Calculated properties

Crystal; Space group; System; Method; Computed band gap [eV]; experiment
graphite (C); P63/mmc; +2.4% biaxial strain in the (0001) plane, other dimensions held; HSE06; 0.00; unstrained C (graphite, P63/mmc): band gap 0.0 eV (0 K)
rhombohedral K1 La1 Te2; R-3m; -; GW (G0W0 from PBEsol); 2.47; -
V2TaNbC4; P4/mmm; -; PBEsol; 0.00; -
HfMoSi; P3m1; -; revPBE; 0.00; -